Q: What does PET-OMat-S (machine-learned potential) give for Hg5SSe4 [I-4, No. 82]?
A: The G_VRH is 14.78 GPa, the Hill-averaged Young's modulus is 39.74 GPa, the C11 is 58.41 GPa, the C12 is 31.95 GPa, the C13 is 37.03 GPa and the C33 is 53.02 GPa.